Simulation summary

Calculations on the reaction Sc(Me-amd)* → Sc* + Me-amd* on Al/Sc-terminated Al3Sc(111) (Me-amd: N,N'-dimethylacetamidinate) with harmonic transition-state theory on RPBE//rev-vdW-DF2 yield a base-10 logarithm of the forward reaction rate constant in s⁻¹ at 200 °C of -10.5, a base-10 logarithm of the forward reaction rate constant in s⁻¹ at 300 °C of -6.6, a base-10 logarithm of the forward reaction rate constant in s⁻¹ at 400 °C of -3.9 and a log10 kb (s⁻¹ per site, unit coverages) at 300 °C of 10.5.

With DFT-r2SCAN, we obtain for an extra Co atom in amorphous TiO2 (charge +2, mean over cells) (remark: not checked against measurements; a learned potential made the glass; a saddle is unconfirmed) a ΔE‡ for 10 Å migration from the lowest-energy site of 2.06 eV.

With DFT-PBEsol, we obtain for the band of the antisymmetric C-H stretch of CH2 bonded to C and Si (mixed with the antisymmetric C-H stretch of CH2 bonded to two C; one mode per cell) at the reacting site after the step O-H* + Si(nPr)(OMe)3 → O-Si(nPr)(OMe)2* + MeOH on α-cristobalite SiO₂(101) surface with 4.9 single silanol groups per nm² (computational cell 1.6 nm² in area) (remark: the product may have lower forms) a mean internuclear distance r of the bonds taking part in the stretch of 1.108 Å.

With rev-vdW-DF2, we obtain for the reaction 3 Al(CH3)3(g) + 1/2 [RhCl3]2(g) + 3/2 H2(g) → Rh(s) + 3 Al(CH3)2Cl(g) + 3 CH4(g) (remark: this method missed its lab check, putting depositions too far uphill) a reaction energy from total electronic energies of -7.29 eV, a free energy of reaction, ΔGr, at 200 °C and a partial pressure of 1 bar for each gas of -7.44 eV, a free energy of reaction, ΔGr, at 300 °C and a partial pressure of 1 bar for each gas of -7.52 eV and a free energy of reaction, ΔGr, at 400 °C and a partial pressure of 1 bar for each gas of -7.59 eV.

With DFT-r2SCAN, we obtain for an iridium atom occupying a silicon lattice site in 4H-CSi (4H polytype, +1 charge state at the silicon h site) an on-site force constant of Ir along the softest direction of 23.1 eV/Å², an intermediate principal value of the onsite force-constant tensor Φii of the iridium atom of 23.1 eV/Å² and a maximum principal value of the onsite force-constant tensor Φii of the iridium atom of 23.5 eV/Å².

Calculations on a copper atom occupying a titanium lattice site in anatase O₂Ti (I4₁/amd) (charge +1, spin 2, about Cs symmetry, nucleus: O with 2 Ti at 1.92 Å and 1 Cu at 1.96 Å, 1.96 Å from the atom with the most spin) with r²SCAN on HSE06 geometries (remark: a lower, rearranged state exists; the sign means little, as η is near 1) yield an eQV_zz/h at the ¹⁷O nucleus of -3.79 MHz.

Calculations on the chlorine-on-oxygen substitutional defect in InGaZnO₄ (amorphous, 3 K/ps cooling) (O site with Ga–O = 1.87 Å, Zn–O = 2.06 Å and In–O = 2.12 Å before defect formation) with DFT-HSE06 (remark: a learned potential made the glass; not checked against measurements; one site in one model) yield a trap depth Ec − Et (+/-) of -0.76 eV.

With PBE0-D3(BJ)//ωB97X-D3(BJ), we obtain for the gas-phase reaction MoOF4 + Si(OH)(OSiH3)3 → MoO(OSi(OSiH3)3)F3 + HF (second reactant: a molecular model of a lone silanol; surface modeled: silica) (remark: not checked against measurements) an enthalpic barrier at 298 K from infinitely separated reactants along the singlet reaction path of 4.6 kJ/mol.

With rev-vdW-DF2 with spin-orbit coupling, we obtain for monolayer MoS2 on a polar monolayer of α-In2Se3-type Ga2S3 (2×2 on √3×√3 cells, rotated by 30°, the polar layer strained to fit, the polar layer's dipole towards MoS2, which lies on its fourfold side) (remark: not checked against measurements) a VBO (MoS₂ − polar layer) of -0.357 eV, a valence band edge Ev of MoS₂ referenced to the vacuum level beneath the polar layer of -7.374 eV, a CB offset of MoS₂ measured from the polar layer's CB edge of -0.317 eV and an energy of the MoS₂ conduction band bottom minus the vacuum energy under the polar layer of -5.694 eV.

With DFT-r2SCAN, we obtain for ruthenium at the [1-10] tilt Σ3 (112) symmetric coincidence-site-lattice grain boundary in BCC Mo (solute concentration at the boundary of 1 atom/0.73 nm²) (remark: only its sign was checked against measurements) a Rice-Wang change in cleavage work per impurity atom (negative when embrittling), impurity at its minimum-energy site on either cleaved surface of -0.31 eV and a change in ideal work of separation per area, solute in its most stable free-surface site on either side of -0.07 J m⁻².

Calculations on the gas-phase reaction ZrBr4 + HF → ZrFBr3 + HBr with r²SCAN-D4//PBE0-D3(BJ) (remark: not checked against measurements) yield a ΔrH(298 K) of -23.8 kJ/mol.

With PBEsol+SOC + Boltzmann transport, we obtain for P21/m AuAl(010) with 15.0 O atoms per nm², deposited at random and annealed (mean of 2 samples, 160 Å² surface cell, cell with β = 92°) (remark: the same calculation in r2SCAN missed its lab check on pure metals; a wider cell would probably scatter more) a diffuse scattering fraction 1 - p (0 for specular scattering) of 0.680, a dρ/d(1/t) per surface in the thick-film limit, averaged over transport directions of 14.24 μΩ cm nm, a thickness-normalized surface resistivity contribution, Δρ·t per surface, thick film, [100] current direction of 18.64 μΩ cm nm and an added resistivity times thickness per surface of a thick film (current perpendicular to [100]) of 9.85 μΩ cm nm.

With rev-vdW-DF2, we obtain for RuO4 adsorbed on Ru(0001) (remark: this method missed its lab check; some starts fell apart, so it may be short-lived) an E_ads (negative if bound) of -4.70 eV and a formation energy referenced to solid Ru and gas-phase H₂O and H₂ of 1.71 eV.

Calculations on the gas-phase reaction AlCl2(NHtBu) → AlCl2(NH2) + Me2C=CH2 with r²SCAN-D4//PBE0-D3(BJ) (remark: not checked against measurements) yield an enthalpy of activation at 298 K (one step) of 272.3 kJ/mol.

With HSE06 ΔSCF on r²SCAN+rVV10 geometries, we obtain for a surface Ga atom (bonded to 3 As, and to N of the adsorbate; 0.2 Å below the adsorbate-free surface's top heavy atom) beside intact adsorbed SiMe3(NMe2) on clean (110) surface of GaAs (coverage = 0.74/nm2) (remark: its lab check passed, but had no case like this; its calibration, in a metal, may not carry over) a Ga 2p3/2 core-electron binding energy (CEBE) from the adsorbate-free substrate's vacuum level on a scale anchored to one measured line of 1121.97 eV.

With LAK + defect scattering theory, we obtain for an argon substitutional in W (Im-3m) (remark: spin-orbit coupling would change it) a residual resistivity per atomic percent in the dilute limit of 16.6 μΩ cm per at.%.

Calculations on electron-impact ion-pair formation from gas-phase AsF₂Cl giving AsF₂⁺ and Cl⁻ with r²SCAN-D4//ωB97X-D3(BJ) (remark: not checked against measurements) yield a 0 K thermochemical limit for the reaction of 9.11 eV.

Calculations on an unsupported (100) nanosheet of 6 cation layers taken from the θ polymorph of Al₂O₃ (C2/m) (indexed on a 11.8 × 2.9 × 5.6 Å cell, 2×1 cell, with 1 × (O added as a peroxide) on each face per 33 Å² cell) with r²SCAN+rVV10 (remark: not checked against measurements) yield an effective CN in cation plane 1, numbered from the surface inward and averaged over both faces of 4.7, an effective CN in cation plane 2, numbered from the surface inward and averaged over both faces of 4.9 and an effective CN in cation plane 3, numbered from the surface inward and averaged over both faces of 4.9.

With r²SCAN+rVV10, we obtain for the reaction H* + H* → H2(g) (recombinative desorption) at neighbouring atoms of two dimers in one row (Si-H and Si-H) on otherwise clean germanium (001)-(2×1) surface whose top atomic layer is silicon (slab model with a 2.56 nm² lateral cell) (remark: not checked against measurements; a bare dimer is flat rather than buckled in some state; a state with two lone dangling bonds may have a lower, spin-polarized form) a ΔE_rxn (separated products) of 1.98 eV and a reaction energy to the adsorbed products, before desorption of 2.07 eV.

Calculations on BF₃ adsorbed on the hydroxylated (-111) surface of monoclinic HfO₂ carrying 2.3 terminal OH, 2.3 bridging OH and 2.3 H₂O per nm² (intact molecule, surface coverage 0.76 nm^-2) with rev-vdW-DF2//r²SCAN+rVV10 (remark: not checked against measurements; a bond of the surface opens) yield an adsorption energy E_ads (negative = exothermic) of -1.71 eV.

Calculations on HCl on Si(100)-(2×1) where every dimer carries one NH₂ on one atom and one H on the other, the NH₂ always on the same side of the row (intact molecule, surface coverage 0.85 nm^-2) with RPBE-D3//r²SCAN+rVV10 (remark: not checked against measurements; at best metastable, as a reacted form is lower in r2SCAN+rVV10) yield an adsorption energy E_ads (negative = exothermic) of -0.23 eV.

With r²SCAN+rVV10, we obtain for single Y atom on freestanding 1H-MoSe₂ monolayer with one Se vacancy in the top Se layer (activated state for permeation through the membrane) a signed height from the midplane of the layer, positive above of -0.89 Å, an Y Bader charge of 1.63 e, a m_Hirshfeld(Y) of 0.11 Bohr magnetons, a total spin magnetic moment of 1 Bohr magnetons, a shortest Y–Se interatomic distance of 2.51 Å and a shortest Y–Mo interatomic distance of 2.69 Å.

With scalar-relativistic Hartree-Fock, we obtain for an isolated pair of neutral Zr and Ba atoms (lowest electronic state found, head-on collision, by centre-of-mass energy) (remark: not checked against measurements) a turning-point distance for a collision energy of 1000 eV of 0.712 Å and a turning-point distance for a collision energy of 3000 eV of 0.508 Å.

With ωB97X-D3(BJ), we obtain for gaseous (CF3CO)2O⁻ (doublet, anion of: trifluoroacetic anhydride) a lowest Hirshfeld spin population among the fluorine atoms of 0.00, a highest Hirshfeld-partitioned spin population at a single F center of 0.03, a lowest Hirshfeld spin population among the carbon atoms of 0.00, a highest Hirshfeld-partitioned spin population at a single C center of 0.46, a lowest Hirshfeld spin population among the oxygen atoms of 0.01 and a highest Hirshfeld-partitioned spin population at a single O center of 0.34.

With PBE0-D3(BJ)//ωB97X-D3(BJ), we obtain for the gas-phase dissociative ionization e⁻ + S(OH) → S⁺ + OH + 2 e⁻ (remark: not checked against measurements) a 0 K thermochemical limit for the reaction of 13.71 eV.

With r²SCAN+rVV10, we obtain for a palladium atom occupying a germanium lattice site in alpha-GeTe (R3m) (remark: the spin is unsure) a number of unpaired electrons (q = -1) of 1.

With transition-state theory on optB88-vdW//r²SCAN+rVV10, we obtain for tricarbonyl(trimethylenemethane)ruthenium adsorbed on a full inhibitor layer of (dimethylamino)trimethylsilane (bound by SiMe3(NMe2) + H* → SiC3H9* + C2H7N; 2.0 per nm²), less one molecule per cell, on β-phase Si₃N₄(0001) covered by 6.0 OH and 6.0 NH per nm² (1.50 nm² of surface per supercell) (remark: not checked against measurements; the slab has a lower form; with estimated vibrations) a molecular desorption activation energy from the local Arrhenius slope at 250 °C of 0.73 eV, a log10(k_des/s⁻¹) for molecular desorption at 150 °C of 8.8, a log10(k_des/s⁻¹) for molecular desorption at 250 °C of 10.5 and a log10(k_des/s⁻¹) for molecular desorption at 350 °C of 11.6.

Calculations on the reaction CHNH* → HCN* + H* on Si-terminated CoSi2(111) with harmonic transition-state theory on RPBE//rev-vdW-DF2 yield a base-10 logarithm of the forward reaction rate constant in s⁻¹ at 200 °C of -0.5, a base-10 logarithm of the forward reaction rate constant in s⁻¹ at 300 °C of 1.9, a base-10 logarithm of the forward reaction rate constant in s⁻¹ at 400 °C of 3.6 and a log10 kb (s⁻¹ per site, unit coverages) at 300 °C of 2.3.

With scalar-relativistic r²SCAN, we obtain for an isolated neutral Co–Cd atom pair (energies in the center-of-mass system, classical scattering by the repulsive branch of the lowest state identified) (remark: not checked against measurements) a σm at 100 eV of 4.29 Å², a σm at 300 eV of 2.64 Å², a σm at 1000 eV of 1.43 Å² and a σm at 3000 eV of 0.774 Å².

Calculations on t-phase HfO₂ (P42/nmc) with 3.12% Mg (cation-site basis) and 1.56% compensating O vacancies (O-site basis) (epitaxially strained to the (111) plane of the polar phase at +3% biaxial strain, in its own lowest-energy orientation, single Hf₃₁MgO₆₃ SQS) with DFT (LDA) (remark: the same calculation in r2SCAN+rVV10 missed its lab check; the tetragonal cell is distorted, and is tetragonal only on average) yield an average clamped static dielectric constant of 31.3, an out-of-plane static permittivity at fixed strain, fourfold axis about 55° from the film normal of 22.4, a lowest principal clamped static permittivity ε^S of 18.2, an intermediate principal low-frequency dielectric constant at constant strain, ionic plus electronic of 25.0 and a maximum principal value of the clamped static dielectric tensor (constant strain) of 50.8.

With DFT-r2SCAN, we obtain for a nitrogen interstitial in AlTi (P4/mmm) (N incorporated from NH₃ with loss of H₂, at its preferred site coordinated to 2 Al and 4 Ti) (remark: not checked against measurements; run without spin, though r2SCAN would give the crystal moments) an energy of solution ΔE_sol (ZPE not included) of -1.30 eV and a ZPE-corrected solution energy of -1.73 eV.

With binary-encounter-Bethe (BEB) theory on Hartree-Fock orbitals with an ωB97M-V threshold, we obtain for gaseous ZnEt2(OMe2) (name: (dimethyl ether)diethylzinc) (remark: not checked against measurements) a ⟨σ_ion v⟩ for Maxwellian electrons at kT_e = 2 eV of 6.2e-16 m³/s, a ⟨σ_ion v⟩ for Maxwellian electrons at kT_e = 3 eV of 4.4e-15 m³/s, a ⟨σ_ion v⟩ for Maxwellian electrons at kT_e = 5 eV of 2.7e-14 m³/s and a ⟨σ_ion v⟩ for Maxwellian electrons at kT_e = 10 eV of 1.4e-13 m³/s.